{"formula": "Zn2STe", "sg": "P3m1, No. 156", "case": "P3m1 ordered phase, 38% dissimilar pairs", "xc": "GGA-PBE", "ρ [g/cm3]": 4.906, "average distance from each atom to its closest neighbor [Å]": 2.448, "cell length a [Å]": 4.108, "unit-cell edge length c [Å]": 26.90}
{"formula": "SrAg4PBi", "sg": "R3m, No. 160", "xc": "GGA-PBEsol", "ρ [g/cm3]": 8.411, "average distance from each atom to its closest neighbor [Å]": 2.764, "cell length a [Å]": 4.581, "unit-cell edge length c [Å]": 24.74, "mean distance d_avg of the 10 nearest atoms from the P site [Å]": 2.927}
{"formula": "Ga3PSb2", "sg": "I-4m2, No. 119", "xc": "GGA-PBEsol", "ρ [g/cm3]": 5.255, "average distance from each atom to its closest neighbor [Å]": 2.521, "cell length a [Å]": 4.159, "unit-cell edge length c [Å]": 17.67, "mean distance d_avg of the 4 nearest atoms from the P site [Å]": 2.437}
{"formula": "SnCdO2", "sg": "P4/nmm", "xc": "rev-vdW-DF2", "ρ [g/cm3]": 6.641, "average distance from each atom to its closest neighbor [Å]": 2.241, "cell length a [Å]": 4.053, "unit-cell edge length c [Å]": 8.011, "mean distance d_avg of the 4 nearest atoms from the Cd site [Å]": 2.223}
{"formula": "WAs2", "sg": "I4/mmm", "xc": "GGA-PBE", "ρ [g/cm3]": 9.742, "average distance from each atom to its closest neighbor [Å]": 2.680, "cell length a [Å]": 3.115, "unit-cell edge length c [Å]": 11.72, "mean distance d_avg of the 10 nearest atoms from the As site [Å]": 2.980}
{"formula": "K4PbI6", "sg": "Pbam, No. 55", "xc": "GGA-PBEsol", "ρ [g/cm3]": 4.203, "average distance from each atom to its closest neighbor [Å]": 3.346, "cell length a [Å]": 9.880, "b lattice parameter [Å]": 19.97, "unit-cell edge length c [Å]": 4.506, "mean distance d_avg of the 9 nearest atoms from the K site [Å]": 3.714}
{"formula": "AuPtAl4", "sg": "Cccm, No. 66", "xc": "GGA-PBEsol", "ρ [g/cm3]": 8.354, "average distance from each atom to its closest neighbor [Å]": 2.638, "cell length a [Å]": 5.240, "b lattice parameter [Å]": 8.710, "unit-cell edge length c [Å]": 8.710, "mean distance d_avg of the 10 nearest atoms from the Pt site [Å]": 2.642}
{"formula": "chalcopyrite AgAlSe2", "sg": "I-42d", "xc": "r²SCAN", "ρ [g/cm3]": 4.947, "average distance from each atom to its closest neighbor [Å]": 2.462, "cell length a [Å]": 5.997, "unit-cell edge length c [Å]": 10.93, "mean distance d_avg of the 4 nearest atoms from the Al site [Å]": 2.395, "experiment": "density 5.07 g/cm³ (chalcopyrite, X-ray), a = 5.96, c = 10.74 Å (chalcopyrite)"}